{"compound": "ordered Sb2Se1.5Te1.5", "space_group": "Cm", "system": "free-standing 2D crystal, 2 layers thick", "method": "r²SCAN+D3(BJ)", "mean nearest-neighbour distance [Å]": 2.909, "vertical distance between the top and bottom atoms [Å]": 17.21, "mean layer spacing [Å]": 10.08}